Simulation summary

Within DFT-r2SCAN, trigonal BaAc₂Al₂TiO₉ [No. 156] is found to have a bulk modulus B of 192 GPa. orthorhombic LiBaYS₃ [No. 63] was studied in DFT-r2SCAN, where its bulk modulus B equals 52 GPa. tetragonal Mg₉Co₃Ga₄O₉ [No. 123] was studied in DFT-r2SCAN, where its bulk modulus B equals 155 GPa. tetragonal ScNi₂P₂ [No. 139] was studied in DFT-r2SCAN, where its bulk modulus B equals 170 GPa. Within DFT-r2SCAN, cubic CaSnF₆ [No. 225] is found to have a bulk modulus B of 62 GPa. Within DFT-r2SCAN, tetragonal WAl [No. 129] is found to have a bulk modulus B of 200 GPa. Th3P4-type Th₃As₄ was studied in r2SCAN+rVV10, where its bulk modulus B equals 105 GPa. Within DFT-r2SCAN, monoclinic Sm₂MgSiO₆ [No. 14] is found to have a bulk modulus B of 178 GPa. rhombohedral Mg₃V₃O₈ [No. 166] was studied in DFT-r2SCAN, where its bulk modulus B equals 174 GPa. Within r2SCAN+rVV10, monoclinic ThHfO₄ [No. 13] is found to have a bulk modulus B of 176 GPa. Ta7MoN8 [P-62m] was studied in DFT-r2SCAN, where its bulk modulus B equals 329 GPa. cubic Sr₆Zn₃Ga₂Sn₂Se₁₆ [No. 199] was studied in r2SCAN+rVV10, where its bulk modulus B equals 44 GPa. tetragonal Ba₂Sc₈Ir₅Cu₃ [No. 139] was studied in DFT-r2SCAN, where its bulk modulus B equals 28 GPa. trigonal CuTe [No. 164] was studied in r2SCAN+rVV10, where its bulk modulus B equals 33 GPa. ScSnSbO6 [P42nm] was studied in DFT-r2SCAN, where its bulk modulus B equals 202 GPa. orthorhombic Th₅Be₄Ga₂Ge₂Si₃ [No. 63] was studied in DFT-r2SCAN, where its bulk modulus B equals 107 GPa. Within r2SCAN+rVV10, KCuIn2S4 [I-42m] is found to have a bulk modulus B of 54 GPa. Within DFT-r2SCAN, TmNiC2 [Amm2] is found to have a bulk modulus B of 178 GPa. Within DFT (LDA), cubic Hf₆Pd₁₆Al₇ [No. 225] is found to have a bulk modulus B of 188 GPa. trigonal Zr₃Be₄Bi₂ [No. 164] was studied in r2SCAN+rVV10, where its bulk modulus B equals 76 GPa. Within DFT-r2SCAN, rhombohedral Au₂Ti₆N₅ [No. 166] is found to have a bulk modulus B of 224 GPa. ScZrPd2 [Fm-3m] was studied in DFT-r2SCAN, where its bulk modulus B equals 133 GPa. monoclinic Na₂ScSbTe₄ [No. 10] was studied in r2SCAN+rVV10, where its bulk modulus B equals 35 GPa. 4H-SiC [P63mc] was studied in r2SCAN+rVV10, where its bulk modulus B equals 230 GPa. Experimentally, SiC (P63mc) has a bulk modulus of 220 GPa (4H, 300 K). Within r2SCAN+rVV10, monoclinic Mg₂GaSbN₄ [No. 7] is found to have a bulk modulus B of 145 GPa. Within DFT-r2SCAN, hexagonal TiPd₃ [No. 194] is found to have a bulk modulus B of 196 GPa. Na2Ba4C12H7 [P-3m1] was studied in DFT-r2SCAN, where its bulk modulus B equals 81 GPa. Sn3GeS8 [P2/m] was studied in r2SCAN+rVV10, where its bulk modulus B equals 37 GPa. Within DFT-r2SCAN, orthorhombic Ti₃O [No. 51] is found to have a bulk modulus B of 151 GPa. Within DFT-r2SCAN, monoclinic MnFeSi₂As₂ [No. 12] is found to have a bulk modulus B of 82 GPa. Within DFT-r2SCAN, monoclinic AgS₃O₁₀ [No. 15] is found to have a bulk modulus B of 22 GPa. Within r2SCAN+rVV10, Pb3Se2S [Pnma] is found to have a bulk modulus B of 56 GPa.